Calculated properties

(0001) surface of β-Si3N4 bearing 6.0 NH2 and 6.0 NH per square nanometer, band of the antisymmetric N-H stretch of weakly hydrogen-bonded NH2 bonded to Si (4 modes per cell) at the reacting site before the step N-MoF5* + N2H4 → N-MoF4(NHNH2)* + HF (earlier: MoF6 binds at N-H and loses F as HF; one surface proton had also moved), cell area 1.5 nm²
functional: DFT-PBEsol
remark: not checked against measurements
infrared intensity (per cell, field normal to the surface): 30 km/mol

non-crystalline Si2N2O, reaction Si-N + H2 → Si-H + H-N of one molecule with one Si-N bond, one bond selected for low TS and product energies, r = 1.88 Å, CN(attacked Si) = 4 N, CN(leaving N) = 3 Si, angles to the bond at the leaving atom 89° and 156°
functional: r²SCAN+rVV10
remark: a learned potential made the glass
calculated gap of the cell at Γ (before the molecule comes): 3.60 eV
calculated gap of the cell at Γ (with the molecule beside it, before it reacts): 3.74 eV
calculated gap of the cell at Γ (at the transition state): 3.90 eV
calculated gap of the cell at Γ (in the product): 3.90 eV

bare Cu(111), reaction HfCp(NMe2)3 → Hf(C5H5)(NMe2)2* + NMe2* (HfCp(NMe2)3 = (cyclopentadienyl)tris(dimethylamido)hafnium) at a full inhibitor layer of acetic acid (bound by AcOH → C2H3O2* + ½ H2; 6.7 per nm²), less one molecule per cell,, 1.48 nm² cell
functional: optB88-vdW//r²SCAN+rVV10
remark: not checked against measurements; a surface atom is drawn up, over an unknown barrier; from a constrained structure, not a true saddle; the inhibitors move aside, over an unknown barrier
transition-state energy (relative to the separated reactants): 0.25 eV
activation barrier (from the adsorbed state): 1.12 eV
shift of the transition-state energy by the inhibitor (inhibited less uninhibited surface, each at its best site): 0.65 eV

α-Al2O3 (R-3c), antimony on the aluminum site, defects of charge +2 at 1×10²⁰ cm⁻³, no scattering by free electrons or holes, mean over crystal directions
functional: PBEsol (partly with r²SCAN force constants) + T-matrix and Boltzmann transport
remark: the same calculation in r2SCAN missed its lab check on dopants that give free carriers
lattice thermal conductivity at 300 K (with only the defect's mass change): 28.0 W/(m K)